Computed values

Within r²SCAN, CuHg2InTe4 (Cm) (+3.6% biaxial strain in the (010) plane, other dimensions held) is found to have an energy relative to the unstrained cell of 24.13 meV/atom and a mean in-plane stress, positive in tension of 3.010 GPa.
Within r²SCAN, Mg2CdSe2Te (Cmc21) (-2% uniaxial strain along [100]) is found to have an energy relative to the unstrained cell of 1.638 meV/atom and a uniaxial stress, positive in tension of -0.906 GPa.
B8 BaO (+2% biaxial strain in the (10-10) plane, other dimensions held) was studied in GGA-PBEsol, where its energy relative to the unstrained cell equals 7.990 meV/atom and its mean in-plane stress, positive in tension equals 3.316 GPa.
Within revTPSS, ordered Mg0.75Zn0.25O (Pm-3m) (-1% biaxial strain in the (001) plane) is found to have an energy relative to the unstrained cell of 2.502 meV/atom and a mean in-plane stress, positive in tension of -3.421 GPa.
Within GGA-PBEsol, ordered Al0.5Ga0.5N (R3m) (+1.6% biaxial strain in the (0001) plane, other dimensions held) is found to have an energy relative to the unstrained cell of 8.401 meV/atom and a mean in-plane stress, positive in tension of 7.436 GPa.
Within r²SCAN, ScZnRhO4 (Imma) (+0.75% biaxial strain in the (100) plane) is found to have an energy relative to the unstrained cell of 1.034 meV/atom and a mean in-plane stress, positive in tension of 1.943 GPa.
chalcopyrite MgSiN2 (+2% biaxial strain in the (001) plane) was studied in r²SCAN, where its energy relative to the unstrained cell equals 4.320 meV/atom and its mean in-plane stress, positive in tension equals 3.424 GPa.
Within PBEsol+D3(BJ), HSbS2 (C2/m) (+1.6% biaxial strain in the (010) plane) is found to have an energy relative to the unstrained cell of 1.866 meV/atom and a mean in-plane stress, positive in tension of 0.939 GPa.
Within HSE, Pd3Si2 (R-3m) (+1.2% biaxial strain in the (0001) plane) (remark: doubtful) is found to have an energy relative to the unstrained cell of 2.874 meV/atom.
GaAl3N4 (P-4m2) (+2% biaxial strain in the (100) plane, other dimensions held) was studied in PET-OMat-S (machine-learned potential), where its energy relative to the unstrained cell equals 12.31 meV/atom and its mean in-plane stress, positive in tension equals 8.616 GPa.
NaZn2GaO4 (I-42m) (+2% biaxial strain in the (110) plane) was studied in CHGNet 0.3.0 (machine-learned potential), where its energy relative to the unstrained cell equals 4.109 meV/atom and its mean in-plane stress, positive in tension equals 2.516 GPa.
Within PET-OMAD-S (machine-learned potential), pyroxene-type BiGaO3 (-2.4% uniaxial strain along [001]) is found to have an energy relative to the unstrained cell of 1.506 meV/atom and a uniaxial stress, positive in tension of -1.452 GPa.
Sr3Sc2O6 (I4/mmm) (+2.4% biaxial strain in the (001) plane, other dimensions held) was studied in GGA-PBEsol (remark: doubtful: two programs disagree under PBEsol), where its energy relative to the unstrained cell equals 14.01 meV/atom.
RbBe2F5 (C2) (+4.5% shear strain between [001] and [010]) was studied in GGA-PBEsol, where its energy relative to the unstrained cell equals 1.071 meV/atom and its shear stress equals 0.534 GPa.
ordered CuGa0.5Al0.5Se2 (I-4) (+1.8% shear strain between [110] and [001]) was studied in r2SCAN+D3(BJ), where its energy relative to the unstrained cell equals 0.953 meV/atom and its shear stress equals 0.793 GPa.
Within SevenNet-l3i5 (machine-learned potential), ordered K0.5Na0.5TlI2 (P2/m) (+3% uniaxial strain along [100]) is found to have an energy relative to the unstrained cell of 0.941 meV/atom and a uniaxial stress, positive in tension of 0.237 GPa.